Task: estimate the DFT (PBEsol) result for K2PdS2 [Immm].
Answer: energy of formation -0.95 eV/atom

Q: What does Boltzmann equation in PET-MAD, on a structure that the potential relaxed and DFT didn't give for BaCu2O4 [Fmmm, orthorhombic] (temperature: 300)?
A: The share of the lattice thermal conductivity that is tunnelling between modes at 300 K by the Boltzmann equation in a learned potential is 2.44 %, the share of the heat-carrying phonons' scattering that is by four-phonon collisions at 300 K by the Boltzmann equation in a learned potential is 10.6 %, the free path beyond which half of the heat is carried at 300 K by the Boltzmann equation in a learned potential is 14.3 nm, the lattice thermal conductivity along a at 300 K by the Boltzmann equation in a learned potential is 4.75 W/(m K), the lattice thermal conductivity along b at 300 K by the Boltzmann equation in a learned potential is 3.82 W/(m K) and the lattice thermal conductivity along c at 300 K by the Boltzmann equation in a learned potential is 25.03 W/(m K).

Task: estimate the r2SCAN meta-GGA result for ZnBeSe2 [P-4m2, tetragonal].
Answer: bulk modulus 72 GPa

Task: estimate the r²SCANh result for Cs2PbGe [P-42c, tetragonal].
Answer: net moment 0.00 μB/atom

Q: What does r2SCAN meta-GGA give for Sc4SbSeBr4 [P3m1]?
A: The contrast of the reflectance between polarisations at 555 nm is 21 points.

Q: What does r²SCAN+U give for Cu2MgO4 [Fd-3m]?
A: The largest atomic moment is 1.02 μB, the magnetisation is 0.65 T and the lead of parallel spins over the best other order is 13.2 meV per magnetic atom.

Task: estimate the r2SCAN meta-GGA result for Y5Ru2O12 [C2/m, monoclinic] (remark: without scattering by spins).
Answer: lattice thermal conductivity along a at 300 K by the Boltzmann equation in r2SCAN 9.49 W/(m K), lattice thermal conductivity along b at 300 K by the Boltzmann equation in r2SCAN 13.56 W/(m K), lattice thermal conductivity along c at 300 K by the Boltzmann equation in r2SCAN 8.19 W/(m K), mean lattice thermal conductivity with one isotope of each element at 300 K by the Boltzmann equation in r2SCAN 10.53 W/(m K) and lattice thermal conductivity in its best direction at 300 K by the Boltzmann equation in r2SCAN 13.56 W/(m K)

Task: estimate the HSE06+D3 result for CaSn2N2 [R-3m].
Answer: net moment 0.00 μB/atom